gaseous SiH3(dmae), name: (2-dimethylaminoethoxy)silane / PBE0-D3(BJ)//ωB97X-D3(BJ) (remark: not checked against measurements) / vertical ionization energy 8.49 eV / adiabatic ionization energy (the cation is rearranged) 7.43 eV
gaseous Lu(OH), name: hydroxolutetium / PBE0-D3(BJ)//ωB97X-D3(BJ) (remark: not checked against measurements) / vertical ionization energy 6.58 eV / adiabatic ionization energy 6.52 eV
gaseous PEt3, name: triethylphosphine / PBE0-D3(BJ)//ωB97X-D3(BJ) / vertical ionization energy 8.08 eV
gaseous MoO2, name: molybdenum dioxide / ωB97M-V//ωB97X-D3(BJ) (remark: not checked against measurements) / vertical ionization energy 8.78 eV / vertical electron affinity 1.80 eV / adiabatic electron affinity 2.09 eV / anion vertical detachment energy 2.27 eV
gaseous ZnH(OiPr), name: hydrido(isopropoxo)zinc / CCSD(T)//ωB97X-D3(BJ) (remark: not checked against measurements) / vertical ionization energy 9.57 eV / adiabatic ionization energy 9.20 eV
gaseous WH2F4, name: tetrafluorodihydridotungsten / r2SCAN-D4//ωB97X-D3(BJ) (remark: not checked against measurements) / vertical ionization energy 11.48 eV / adiabatic ionization energy (the cation is rearranged) 8.83 eV / vertical electron affinity 1.79 eV / adiabatic electron affinity 2.28 eV / anion vertical detachment energy 2.85 eV
gaseous H2Se, name: hydrogen selenide / CCSD(T)//ωB97X-D3(BJ) / vertical ionization energy 9.80 eV
gaseous TiCl(NH3), name: amminechlorotitanium / PBE0-D3(BJ)//ωB97X-D3(BJ) (remark: not checked against measurements; a ground state's spin is unsure) / vertical ionization energy 6.18 eV / adiabatic ionization energy 5.88 eV / vertical electron affinity 0.58 eV / adiabatic electron affinity 0.64 eV
gaseous ZnEt2, name: diethylzinc (DEZ) / ωB97M-V//ωB97X-D3(BJ) / vertical ionization energy 8.70 eV
gaseous GeF2(OH), name: difluoro(hydroxo)germanium / PBE0-D3(BJ)//ωB97X-D3(BJ) (remark: not checked against measurements) / vertical ionization energy 10.54 eV / adiabatic ionization energy 9.26 eV / vertical electron affinity 2.35 eV / adiabatic electron affinity 3.21 eV / anion vertical detachment energy 3.97 eV
gaseous IrO3, name: iridium trioxide / B2GP-PLYP-D3(BJ)//ωB97X-D3(BJ) (remark: not checked against measurements; the double hybrid and the other functionals disagree; spin-contaminated) / vertical ionization energy 9.21 eV / adiabatic ionization energy 9.27 eV
gaseous BH2(OiPr), name: isopropoxyborane / r2SCAN-D4//ωB97X-D3(BJ) (remark: not checked against measurements) / vertical ionization energy 10.50 eV / adiabatic ionization energy 9.54 eV
gaseous GeCl, name: chlorogermylidyne radical / CCSD(T)//ωB97X-D3(BJ) (remark: not checked against measurements) / vertical ionization energy 7.49 eV / adiabatic ionization energy 7.37 eV / vertical electron affinity 1.15 eV / adiabatic electron affinity 1.29 eV / anion vertical detachment energy 1.45 eV
gaseous Cu(allyl)2, name: bis(allyl)copper / ωB97M-V//ωB97X-D3(BJ) (remark: not checked against measurements; spin-contaminated) / vertical ionization energy 6.32 eV
gaseous WF3(NH2), name: amidotrifluorotungsten / PBE0-D3(BJ)//ωB97X-D3(BJ) (remark: not checked against measurements) / vertical ionization energy 8.84 eV / adiabatic ionization energy 7.55 eV / vertical electron affinity 1.07 eV / adiabatic electron affinity 1.37 eV / anion vertical detachment energy 1.70 eV
gaseous MoMeCl3, name: trichloro(methyl)molybdenum / B2GP-PLYP-D3(BJ)//ωB97X-D3(BJ) (remark: not checked against measurements) / vertical ionization energy 8.43 eV / adiabatic ionization energy 8.28 eV / vertical electron affinity 1.47 eV / adiabatic electron affinity 2.23 eV / anion vertical detachment energy 2.93 eV